Relaxed structures from a DFT study of the Si vacancy on Si-terminated ThSi2-type LaSi2(101)

They can include metastable forms and reference structures, such as a clean host or a free molecule. Learned potentials proposed many of the starting structures, and made any amorphous part.

A slab (La60Si143), relaxed in r2SCAN with the first 84 atoms held:
203
Lattice="13.1292 -14.378 0 13.1292 14.378 0 0 0 26" pbc="T T F"
La 8.753 -7.786 6.5
La 13.129 -7.786 6.5
La 17.506 -7.786 6.5
La 2.188 -0.597 6.5
La 6.565 -0.597 6.5
La 10.941 -0.597 6.5
La 15.317 -0.597 6.5
La 19.694 -0.597 6.5
La 24.07 -0.597 6.5
La 8.753 6.592 6.5
La 13.129 6.592 6.5
La 17.506 6.592 6.5
Si 13.129 -12.826 7.187
Si 6.565 -5.637 7.187
Si 10.941 -5.637 7.187
Si 15.317 -5.637 7.187
Si 19.694 -5.637 7.187
Si 4.376 1.552 7.187
Si 8.753 1.552 7.187
Si 13.129 1.552 7.187
Si 17.506 1.552 7.187
Si 21.882 1.552 7.187
Si 10.941 8.741 7.187
Si 15.317 8.741 7.187
Si 13.129 -10.602 7.898
Si 6.565 -3.413 7.898
Si 10.941 -3.413 7.898
Si 15.317 -3.413 7.898
Si 19.694 -3.413 7.898
Si 4.376 3.776 7.898
Si 8.753 3.776 7.898
Si 13.129 3.776 7.898
Si 17.506 3.776 7.898
Si 21.882 3.776 7.898
Si 10.941 10.965 7.898
Si 15.317 10.965 7.898
Si 10.941 -9.565 8.229
Si 15.317 -9.565 8.229
Si 4.376 -2.376 8.229
Si 8.753 -2.376 8.229
Si 13.129 -2.376 8.229
Si 17.506 -2.376 8.229
Si 21.882 -2.376 8.229
Si 6.565 4.814 8.229
Si 10.941 4.814 8.229
Si 15.317 4.814 8.229
Si 19.694 4.814 8.229
Si 13.129 12.002 8.229
Si 10.941 -7.34 8.94
Si 15.317 -7.34 8.94
Si 4.376 -0.151 8.94
Si 8.753 -0.151 8.94
Si 13.129 -0.151 8.94
Si 17.506 -0.151 8.94
Si 21.882 -0.151 8.94
Si 6.565 7.038 8.94
Si 10.941 7.038 8.94
Si 15.317 7.038 8.94
Si 19.694 7.038 8.94
Si 13.129 14.227 8.94
La 8.753 -5.191 9.627
La 13.129 -5.191 9.627
La 17.506 -5.191 9.627
La 2.188 1.998 9.627
La 6.565 1.998 9.627
La 10.941 1.998 9.627
La 15.317 1.998 9.627
La 19.694 1.998 9.627
La 24.07 1.998 9.627
La 8.753 9.187 9.627
La 13.129 9.187 9.627
La 17.506 9.187 9.627
La 8.753 -9.118 10.669
La 13.129 -9.118 10.669
La 17.506 -9.118 10.669
La 2.188 -1.929 10.669
La 6.565 -1.929 10.669
La 10.941 -1.929 10.669
La 15.317 -1.929 10.669
La 19.694 -1.929 10.669
La 24.07 -1.929 10.669
La 8.753 5.26 10.669
La 13.129 5.26 10.669
La 17.506 5.26 10.669
Si 13.108 -14.104 11.313
Si 6.567 -6.902 11.304
Si 10.937 -6.901 11.307
Si 15.316 -6.905 11.307
Si 19.695 -6.905 11.307
Si 4.376 0.29 11.291
Si 8.774 0.274 11.313
Si 13.126 0.28 11.309
Si 17.506 0.284 11.307
Si 21.885 0.28 11.309
Si 10.945 7.477 11.307
Si 15.315 7.476 11.304
Si 13.118 -11.872 12.044
Si 8.764 2.506 12.045
Si 6.563 -4.684 12.063
Si 10.941 -4.682 12.068
Si 15.319 -4.685 12.062
Si 19.693 -4.685 12.062
Si 4.376 2.494 12.098
Si 13.132 2.501 12.064
Si 17.506 2.504 12.068
Si 21.879 2.501 12.063
Si 10.941 9.696 12.068
Si 15.319 9.694 12.063
Si 10.934 -10.873 12.413
Si 15.307 -10.867 12.389
Si 4.376 -3.687 12.38
Si 8.749 -3.679 12.41
Si 13.132 -3.686 12.41
Si 17.506 -3.691 12.408
Si 21.879 -3.686 12.41
Si 6.575 3.511 12.389
Si 10.948 3.505 12.413
Si 15.319 3.503 12.408
Si 19.692 3.503 12.408
Si 13.132 10.699 12.41
Si 15.325 -8.657 13.048
Si 10.935 -8.648 13.043
Si 17.506 -1.466 13.042
Si 6.557 5.721 13.048
Si 10.947 5.73 13.043
Si 15.317 5.727 13.047
Si 19.694 5.727 13.047
Si 4.376 -1.467 13.056
Si 8.753 -1.469 13.086
Si 13.123 -1.466 13.055
Si 21.888 -1.466 13.055
Si 13.129 12.909 13.087
La 2.167 0.702 13.55
La 6.585 0.701 13.549
La 8.751 -6.489 13.63
La 13.128 -6.496 13.622
La 17.506 -6.506 13.619
La 15.312 0.689 13.626
La 19.699 0.688 13.626
La 8.754 7.882 13.622
La 13.131 7.889 13.63
La 17.506 7.886 13.614
La 10.933 0.701 13.654
La 24.078 0.701 13.654
La 13.145 -10.351 14.885
La 6.519 -3.165 14.938
La 15.342 -3.204 14.945
La 19.669 -3.204 14.945
La 8.737 4.027 14.886
La 13.171 4.01 14.933
La 21.84 4.01 14.933
La 15.363 11.213 14.938
La 10.933 -3.157 14.959
La 4.377 3.953 15.009
La 17.506 3.986 14.951
La 10.948 11.221 14.959
Si 4.376 -0.856 15.327
Si 10.927 -8.272 15.489
Si 15.328 -8.277 15.488
Si 8.702 -1.066 15.523
Si 13.183 -1.091 15.493
Si 17.506 -1.059 15.476
Si 21.829 -1.091 15.493
Si 6.554 6.101 15.488
Si 10.955 6.106 15.489
Si 15.336 6.132 15.487
Si 19.675 6.132 15.487
Si 13.18 13.312 15.524
Si 13.117 -13.162 15.925
Si 10.936 -6.014 15.941
Si 8.765 1.216 15.928
Si 13.074 1.172 15.935
Si 21.938 1.172 15.935
Si 10.946 8.363 15.942
Si 6.576 -5.994 15.953
Si 15.306 -6.022 15.954
Si 19.705 -6.022 15.954
Si 17.506 1.194 15.973
Si 15.306 8.383 15.953
Si 2.126 1.994 16.422
Si 6.627 1.994 16.42
Si 2.289 -0.358 16.484
Si 6.464 -0.358 16.483
Si 17.506 9.201 16.547
Si 13.123 -7.628 16.641
Si 17.506 -7.627 16.646
Si 8.763 -5.218 16.638
Si 13.118 -5.221 16.608
Si 17.506 -5.221 16.578
Si 11.012 -0.506 16.61
Si 24 -0.506 16.61
Si 15.279 1.983 16.555
Si 19.733 1.983 16.555
Si 8.759 6.75 16.641
Si 8.764 9.157 16.608
Si 13.119 9.16 16.639
Si 8.737 -7.621 16.65
Si 15.361 -0.419 16.654
Si 19.65 -0.419 16.654
Si 13.145 6.756 16.65
Si 17.506 6.79 16.659
Si 10.94 1.873 16.781
Si 24.073 1.873 16.78

A slab (La60Si143), relaxed in r2SCAN with the first 84 atoms held:
203
Lattice="13.1292 -14.378 0 13.1292 14.378 0 0 0 26" pbc="T T F"
La 8.753 -7.786 6.5
La 13.129 -7.786 6.5
La 17.506 -7.786 6.5
La 2.188 -0.597 6.5
La 6.565 -0.597 6.5
La 10.941 -0.597 6.5
La 15.317 -0.597 6.5
La 19.694 -0.597 6.5
La 24.07 -0.597 6.5
La 8.753 6.592 6.5
La 13.129 6.592 6.5
La 17.506 6.592 6.5
Si 13.129 -12.826 7.187
Si 6.565 -5.637 7.187
Si 10.941 -5.637 7.187
Si 15.317 -5.637 7.187
Si 19.694 -5.637 7.187
Si 4.376 1.552 7.187
Si 8.753 1.552 7.187
Si 13.129 1.552 7.187
Si 17.506 1.552 7.187
Si 21.882 1.552 7.187
Si 10.941 8.741 7.187
Si 15.317 8.741 7.187
Si 13.129 -10.602 7.898
Si 6.565 -3.413 7.898
Si 10.941 -3.413 7.898
Si 15.317 -3.413 7.898
Si 19.694 -3.413 7.898
Si 4.376 3.776 7.898
Si 8.753 3.776 7.898
Si 13.129 3.776 7.898
Si 17.506 3.776 7.898
Si 21.882 3.776 7.898
Si 10.941 10.965 7.898
Si 15.317 10.965 7.898
Si 10.941 -9.565 8.229
Si 15.317 -9.565 8.229
Si 4.376 -2.376 8.229
Si 8.753 -2.376 8.229
Si 13.129 -2.376 8.229
Si 17.506 -2.376 8.229
Si 21.882 -2.376 8.229
Si 6.565 4.814 8.229
Si 10.941 4.814 8.229
Si 15.317 4.814 8.229
Si 19.694 4.814 8.229
Si 13.129 12.002 8.229
Si 10.941 -7.34 8.94
Si 15.317 -7.34 8.94
Si 4.376 -0.151 8.94
Si 8.753 -0.151 8.94
Si 13.129 -0.151 8.94
Si 17.506 -0.151 8.94
Si 21.882 -0.151 8.94
Si 6.565 7.038 8.94
Si 10.941 7.038 8.94
Si 15.317 7.038 8.94
Si 19.694 7.038 8.94
Si 13.129 14.227 8.94
La 8.753 -5.191 9.627
La 13.129 -5.191 9.627
La 17.506 -5.191 9.627
La 2.188 1.998 9.627
La 6.565 1.998 9.627
La 10.941 1.998 9.627
La 15.317 1.998 9.627
La 19.694 1.998 9.627
La 24.07 1.998 9.627
La 8.753 9.187 9.627
La 13.129 9.187 9.627
La 17.506 9.187 9.627
La 8.753 -9.118 10.669
La 13.129 -9.118 10.669
La 17.506 -9.118 10.669
La 2.188 -1.929 10.669
La 6.565 -1.929 10.669
La 10.941 -1.929 10.669
La 15.317 -1.929 10.669
La 19.694 -1.929 10.669
La 24.07 -1.929 10.669
La 8.753 5.26 10.669
La 13.129 5.26 10.669
La 17.506 5.26 10.669
Si 13.105 -14.11 11.31
Si 6.571 -6.899 11.309
Si 10.942 -6.892 11.314
Si 15.317 -6.908 11.307
Si 19.7 -6.917 11.315
Si 4.378 0.273 11.293
Si 8.772 0.256 11.313
Si 13.129 0.282 11.304
Si 17.51 0.29 11.304
Si 21.885 0.281 11.313
Si 10.926 7.47 11.324
Si 15.317 7.482 11.308
Si 13.104 -11.874 12.039
Si 8.779 2.488 11.992
Si 6.568 -4.676 12.074
Si 10.937 -4.674 12.088
Si 15.33 -4.699 12.074
Si 19.681 -4.709 12.074
Si 4.361 2.485 12.051
Si 13.148 2.503 12.059
Si 17.507 2.513 12.069
Si 21.884 2.506 12.067
Si 10.918 9.681 12.086
Si 15.32 9.694 12.08
Si 6.565 3.494 12.31
Si 10.933 -10.861 12.423
Si 15.279 -10.87 12.377
Si 4.383 -3.668 12.393
Si 8.745 -3.654 12.433
Si 13.133 -3.68 12.411
Si 17.509 -3.703 12.398
Si 21.863 -3.702 12.439
Si 10.98 3.516 12.367
Si 15.323 3.518 12.405
Si 19.697 3.508 12.415
Si 13.13 10.698 12.403
Si 15.317 -8.662 13.033
Si 17.501 -1.471 13.037
Si 6.555 5.674 13.036
Si 10.941 -8.633 13.052
Si 4.38 -1.453 13.085
Si 13.126 -1.46 13.051
Si 21.894 -1.471 13.052
Si 8.755 -1.449 13.135
Si 10.93 5.734 13.082
Si 15.311 5.741 13.055
Si 19.699 5.733 13.051
Si 13.137 12.906 13.088
La 8.762 -6.482 13.634
La 13.155 -6.49 13.627
La 2.159 0.695 13.55
La 6.59 0.736 13.562
La 15.318 0.7 13.621
La 19.703 0.689 13.622
La 13.115 7.891 13.617
La 17.51 7.889 13.617
La 17.523 -6.544 13.661
La 10.956 0.711 13.653
La 24.076 0.7 13.652
La 8.688 7.879 13.756
La 8.792 4.008 14.697
La 13.12 -10.338 14.893
La 6.516 -3.177 14.935
La 15.335 -3.19 14.941
La 19.593 -3.156 14.907
La 4.293 3.846 14.877
La 13.149 4.043 14.935
La 11.048 11.244 14.927
La 10.945 -3.152 15.002
La 17.496 4.027 14.96
La 21.85 4.024 14.951
La 15.357 11.199 14.975
Si 15.317 -8.282 15.447
Si 4.401 -0.826 15.376
Si 6.303 6.021 15.418
Si 10.95 -8.234 15.505
Si 13.194 -1.074 15.487
Si 21.833 -1.126 15.506
Si 17.487 -1.031 15.469
Si 10.903 6.104 15.548
Si 19.685 6.148 15.487
Si 15.293 6.162 15.501
Si 13.201 13.324 15.53
Si 8.644 -0.995 15.629
Si 13.097 -13.155 15.917
Si 13.108 1.191 15.916
Si 17.509 1.223 15.948
Si 21.935 1.151 15.921
Si 6.581 -5.986 15.963
Si 10.973 -5.985 16.02
Si 8.876 1.266 15.954
Si 10.729 8.376 16.038
Si 15.277 8.404 16.032
Si 15.509 -6.059 16.063
Si 19.559 -6.11 16.078
Si 6.742 2.232 16.252
Si 17.533 -4.963 16.412
Si 2.098 2.003 16.419
Si 13.244 -5.217 16.515
Si 2.29 -0.342 16.489
Si 12.997 9.173 16.503
Si 17.516 9.219 16.505
Si 13.184 -7.62 16.601
Si 8.753 -5.178 16.577
Si 11.075 -0.466 16.631
Si 24.009 -0.507 16.608
Si 19.637 -0.417 16.639
Si 6.442 -0.187 16.597
Si 15.292 2.011 16.559
Si 19.74 1.977 16.565
Si 8.494 6.249 16.63
Si 13.077 6.774 16.61
Si 17.461 6.809 16.636
Si 8.751 -7.586 16.652
Si 15.359 -0.39 16.663
Si 11.003 1.919 16.811
Si 24.056 1.871 16.781
Si 6.722 4.486 17.23
Si 8.559 8.527 17.228

A slab (La60Si143), relaxed in r2SCAN with the first 84 atoms held:
203
Lattice="13.1292 -14.378 0 13.1292 14.378 0 0 0 26" pbc="T T F"
La 8.753 -7.786 6.5
La 13.129 -7.786 6.5
La 17.506 -7.786 6.5
La 2.188 -0.597 6.5
La 6.565 -0.597 6.5
La 10.941 -0.597 6.5
La 15.317 -0.597 6.5
La 19.694 -0.597 6.5
La 24.07 -0.597 6.5
La 8.753 6.592 6.5
La 13.129 6.592 6.5
La 17.506 6.592 6.5
Si 13.129 -12.826 7.187
Si 6.565 -5.637 7.187
Si 10.941 -5.637 7.187
Si 15.317 -5.637 7.187
Si 19.694 -5.637 7.187
Si 4.376 1.552 7.187
Si 8.753 1.552 7.187
Si 13.129 1.552 7.187
Si 17.506 1.552 7.187
Si 21.882 1.552 7.187
Si 10.941 8.741 7.187
Si 15.317 8.741 7.187
Si 13.129 -10.602 7.898
Si 6.565 -3.413 7.898
Si 10.941 -3.413 7.898
Si 15.317 -3.413 7.898
Si 19.694 -3.413 7.898
Si 4.376 3.776 7.898
Si 8.753 3.776 7.898
Si 13.129 3.776 7.898
Si 17.506 3.776 7.898
Si 21.882 3.776 7.898
Si 10.941 10.965 7.898
Si 15.317 10.965 7.898
Si 10.941 -9.565 8.229
Si 15.317 -9.565 8.229
Si 4.376 -2.376 8.229
Si 8.753 -2.376 8.229
Si 13.129 -2.376 8.229
Si 17.506 -2.376 8.229
Si 21.882 -2.376 8.229
Si 6.565 4.814 8.229
Si 10.941 4.814 8.229
Si 15.317 4.814 8.229
Si 19.694 4.814 8.229
Si 13.129 12.002 8.229
Si 10.941 -7.34 8.94
Si 15.317 -7.34 8.94
Si 4.376 -0.151 8.94
Si 8.753 -0.151 8.94
Si 13.129 -0.151 8.94
Si 17.506 -0.151 8.94
Si 21.882 -0.151 8.94
Si 6.565 7.038 8.94
Si 10.941 7.038 8.94
Si 15.317 7.038 8.94
Si 19.694 7.038 8.94
Si 13.129 14.227 8.94
La 8.753 -5.191 9.627
La 13.129 -5.191 9.627
La 17.506 -5.191 9.627
La 2.188 1.998 9.627
La 6.565 1.998 9.627
La 10.941 1.998 9.627
La 15.317 1.998 9.627
La 19.694 1.998 9.627
La 24.07 1.998 9.627
La 8.753 9.187 9.627
La 13.129 9.187 9.627
La 17.506 9.187 9.627
La 8.753 -9.118 10.669
La 13.129 -9.118 10.669
La 17.506 -9.118 10.669
La 2.188 -1.929 10.669
La 6.565 -1.929 10.669
La 10.941 -1.929 10.669
La 15.317 -1.929 10.669
La 19.694 -1.929 10.669
La 24.07 -1.929 10.669
La 8.753 5.26 10.669
La 13.129 5.26 10.669
La 17.506 5.26 10.669
Si 13.125 -14.09 11.301
Si 6.561 -6.901 11.307
Si 10.943 -6.907 11.301
Si 15.317 -6.94 11.32
Si 19.692 -6.908 11.302
Si 4.38 0.287 11.301
Si 8.755 0.286 11.307
Si 13.129 0.29 11.307
Si 17.506 0.29 11.307
Si 21.88 0.286 11.307
Si 10.944 7.477 11.307
Si 15.317 7.475 11.307
Si 15.317 -4.698 12.005
Si 13.143 -11.867 12.054
Si 6.563 -4.68 12.07
Si 10.964 -4.689 12.064
Si 19.671 -4.689 12.063
Si 4.362 2.511 12.054
Si 8.754 2.511 12.063
Si 13.13 2.514 12.07
Si 17.505 2.514 12.07
Si 21.881 2.511 12.063
Si 10.943 9.698 12.069
Si 15.317 9.698 12.061
Si 10.946 -10.874 12.404
Si 15.317 -10.856 12.37
Si 4.373 -3.678 12.412
Si 8.761 -3.685 12.405
Si 13.153 -3.71 12.444
Si 17.482 -3.709 12.444
Si 21.874 -3.685 12.406
Si 6.56 3.504 12.405
Si 10.944 3.512 12.413
Si 15.317 3.512 12.416
Si 19.691 3.512 12.413
Si 13.132 10.7 12.413
Si 10.924 -8.658 13.038
Si 4.381 -1.455 13.048
Si 13.126 -1.465 13.036
Si 17.509 -1.465 13.036
Si 6.581 5.72 13.039
Si 13.125 12.923 13.048
Si 15.317 -8.667 13.113
Si 8.755 -1.465 13.053
Si 21.88 -1.465 13.052
Si 10.944 5.735 13.056
Si 15.317 5.735 13.051
Si 19.69 5.736 13.055
La 8.761 -6.492 13.605
La 13.109 -6.535 13.635
La 17.526 -6.535 13.634
La 2.188 0.702 13.596
La 6.572 0.695 13.618
La 10.945 0.694 13.62
La 15.317 0.698 13.621
La 19.689 0.694 13.62
La 24.062 0.696 13.618
La 8.745 7.886 13.605
La 13.131 7.891 13.621
La 17.504 7.891 13.621
La 13.118 -10.359 14.9
La 10.905 -3.184 14.947
La 19.728 -3.183 14.946
La 4.387 4.019 14.9
La 8.786 4.005 14.935
La 17.51 4.025 14.95
La 21.848 4.005 14.936
La 15.317 11.209 14.933
La 6.575 -3.189 14.964
La 15.318 -3.117 14.957
La 13.125 4.024 14.95
La 10.932 11.19 14.964
Si 10.888 -8.27 15.452
Si 8.754 -1.055 15.489
Si 13.112 -1.057 15.483
Si 17.522 -1.056 15.483
Si 21.88 -1.056 15.488
Si 4.369 -1.034 15.487
Si 6.617 6.108 15.453
Si 15.317 6.14 15.489
Si 10.921 6.155 15.5
Si 19.714 6.155 15.5
Si 13.137 13.344 15.487
Si 15.318 -5.989 15.562
Si 13.126 -13.159 15.945
Si 4.379 1.219 15.945
Si 13.132 1.195 15.949
Si 17.503 1.195 15.949
Si 15.317 8.39 15.948
Si 6.58 -5.976 16.002
Si 11.075 -6.028 15.962
Si 19.561 -6.027 15.959
Si 8.752 1.193 15.954
Si 21.883 1.192 15.954
Si 10.924 8.402 16
Si 8.85 -5.186 16.471
Si 2.188 2.078 16.472
Si 8.656 9.191 16.477
Si 8.801 -7.593 16.61
Si 6.568 -0.397 16.648
Si 24.067 -0.397 16.648
Si 6.574 2.011 16.582
Si 10.943 2 16.579
Si 15.317 2.008 16.583
Si 19.692 2 16.577
Si 24.061 2.011 16.582
Si 8.705 6.784 16.61
Si 13.144 9.207 16.558
Si 17.49 9.207 16.557
Si 14.064 -7.65 16.688
Si 16.573 -7.649 16.688
Si 2.189 -0.352 16.651
Si 10.943 -0.407 16.659
Si 15.316 -0.396 16.657
Si 19.692 -0.407 16.659
Si 13.116 6.799 16.651
Si 17.52 6.799 16.651
Si 13.277 -5.379 16.777
Si 17.36 -5.378 16.776

A slab (La60Si143), relaxed in r2SCAN with the first 84 atoms held:
203
Lattice="13.1292 -14.378 0 13.1292 14.378 0 0 0 26" pbc="T T F"
La 8.753 -7.786 6.5
La 13.129 -7.786 6.5
La 17.506 -7.786 6.5
La 2.188 -0.597 6.5
La 6.565 -0.597 6.5
La 10.941 -0.597 6.5
La 15.317 -0.597 6.5
La 19.694 -0.597 6.5
La 24.07 -0.597 6.5
La 8.753 6.592 6.5
La 13.129 6.592 6.5
La 17.506 6.592 6.5
Si 13.129 -12.826 7.187
Si 6.565 -5.637 7.187
Si 10.941 -5.637 7.187
Si 15.317 -5.637 7.187
Si 19.694 -5.637 7.187
Si 4.376 1.552 7.187
Si 8.753 1.552 7.187
Si 13.129 1.552 7.187
Si 17.506 1.552 7.187
Si 21.882 1.552 7.187
Si 10.941 8.741 7.187
Si 15.317 8.741 7.187
Si 13.129 -10.602 7.898
Si 6.565 -3.413 7.898
Si 10.941 -3.413 7.898
Si 15.317 -3.413 7.898
Si 19.694 -3.413 7.898
Si 4.376 3.776 7.898
Si 8.753 3.776 7.898
Si 13.129 3.776 7.898
Si 17.506 3.776 7.898
Si 21.882 3.776 7.898
Si 10.941 10.965 7.898
Si 15.317 10.965 7.898
Si 10.941 -9.565 8.229
Si 15.317 -9.565 8.229
Si 4.376 -2.376 8.229
Si 8.753 -2.376 8.229
Si 13.129 -2.376 8.229
Si 17.506 -2.376 8.229
Si 21.882 -2.376 8.229
Si 6.565 4.814 8.229
Si 10.941 4.814 8.229
Si 15.317 4.814 8.229
Si 19.694 4.814 8.229
Si 13.129 12.002 8.229
Si 10.941 -7.34 8.94
Si 15.317 -7.34 8.94
Si 4.376 -0.151 8.94
Si 8.753 -0.151 8.94
Si 13.129 -0.151 8.94
Si 17.506 -0.151 8.94
Si 21.882 -0.151 8.94
Si 6.565 7.038 8.94
Si 10.941 7.038 8.94
Si 15.317 7.038 8.94
Si 19.694 7.038 8.94
Si 13.129 14.227 8.94
La 8.753 -5.191 9.627
La 13.129 -5.191 9.627
La 17.506 -5.191 9.627
La 2.188 1.998 9.627
La 6.565 1.998 9.627
La 10.941 1.998 9.627
La 15.317 1.998 9.627
La 19.694 1.998 9.627
La 24.07 1.998 9.627
La 8.753 9.187 9.627
La 13.129 9.187 9.627
La 17.506 9.187 9.627
La 8.753 -9.118 10.669
La 13.129 -9.118 10.669
La 17.506 -9.118 10.669
La 2.188 -1.929 10.669
La 6.565 -1.929 10.669
La 10.941 -1.929 10.669
La 15.317 -1.929 10.669
La 19.694 -1.929 10.669
La 24.07 -1.929 10.669
La 8.753 5.26 10.669
La 13.129 5.26 10.669
La 17.506 5.26 10.669
Si 13.11 -14.104 11.312
Si 6.57 -6.903 11.307
Si 10.944 -6.9 11.31
Si 15.318 -6.904 11.309
Si 19.684 -6.899 11.299
Si 4.375 0.278 11.289
Si 8.779 0.268 11.311
Si 13.127 0.285 11.309
Si 17.505 0.288 11.304
Si 21.887 0.282 11.307
Si 10.958 7.472 11.318
Si 15.312 7.476 11.306
Si 13.117 -11.87 12.043
Si 8.772 2.503 12.039
Si 6.565 -4.685 12.066
Si 10.948 -4.683 12.078
Si 15.325 -4.694 12.079
Si 19.679 -4.703 12.104
Si 4.373 2.487 12.069
Si 13.129 2.507 12.07
Si 17.506 2.509 12.064
Si 21.883 2.505 12.062
Si 10.937 9.688 12.084
Si 15.313 9.688 12.068
Si 10.937 -10.865 12.419
Si 15.304 -10.863 12.389
Si 4.375 -3.689 12.38
Si 8.753 -3.678 12.412
Si 13.136 -3.68 12.408
Si 17.5 -3.692 12.396
Si 21.877 -3.671 12.379
Si 6.575 3.481 12.363
Si 10.946 3.52 12.412
Si 15.318 3.508 12.411
Si 19.696 3.507 12.406
Si 13.128 10.702 12.415
Si 15.33 -8.653 13.034
Si 10.945 -8.639 13.05
Si 17.508 -1.47 13.046
Si 6.547 5.686 12.991
Si 15.313 5.732 13.048
Si 19.701 5.729 13.049
Si 4.375 -1.472 13.06
Si 8.761 -1.47 13.089
Si 13.12 -1.459 13.053
Si 21.883 -1.466 13.061
Si 10.934 5.732 13.089
Si 13.126 12.912 13.087
La 2.17 0.698 13.546
La 6.588 0.689 13.538
La 8.761 -6.485 13.632
La 13.157 -6.494 13.635
La 15.313 0.696 13.623
La 19.698 0.694 13.624
La 24.075 0.701 13.65
La 8.725 7.89 13.573
La 17.507 7.884 13.617
La 17.515 -6.508 13.684
La 10.937 0.705 13.652
La 13.129 7.894 13.654
La 8.723 4.034 14.84
La 13.133 -10.345 14.895
La 6.522 -3.167 14.946
La 15.333 -3.184 14.947
La 4.384 3.885 14.917
La 13.149 4.035 14.95
La 21.864 4.023 14.937
La 10.945 -3.162 14.98
La 19.677 -3.216 15.002
La 17.515 4.01 14.951
La 10.91 11.208 14.971
La 15.36 11.209 14.952
Si 4.379 -0.849 15.328
Si 6.484 6.2 15.273
Si 15.341 -8.287 15.448
Si 10.954 -8.249 15.503
Si 8.712 -1.055 15.529
Si 13.184 -1.074 15.493
Si 21.817 -1.078 15.493
Si 17.509 -1.045 15.468
Si 15.335 6.136 15.489
Si 19.709 6.14 15.489
Si 13.164 13.31 15.523
Si 10.943 6.147 15.583
Si 13.121 -13.165 15.919
Si 8.774 1.23 15.91
Si 13.082 1.189 15.929
Si 21.932 1.183 15.932
Si 6.588 -5.991 15.962
Si 10.972 -6 16.004
Si 17.506 1.21 15.952
Si 15.315 8.38 15.969
Si 15.445 -6.075 16.104
Si 10.97 8.4 16.108
Si 19.458 -6.111 16.381
Si 17.439 -4.928 16.438
Si 2.129 1.993 16.409
Si 6.637 2.01 16.389
Si 8.697 9.252 16.368
Si 13.209 -5.219 16.537
Si 2.279 -0.358 16.48
Si 6.475 -0.341 16.48
Si 8.723 6.873 16.486
Si 17.517 9.197 16.54
Si 13.214 -7.627 16.621
Si 8.77 -5.191 16.593
Si 11.029 -0.481 16.619
Si 23.98 -0.491 16.614
Si 15.286 1.998 16.561
Si 19.727 1.994 16.566
Si 17.528 6.792 16.637
Si 13.162 9.216 16.61
Si 8.772 -7.593 16.651
Si 15.372 -0.402 16.655
Si 19.638 -0.405 16.654
Si 13.195 6.804 16.689
Si 10.944 1.903 16.756
Si 24.074 1.892 16.752
Si 6.747 6.173 17.667
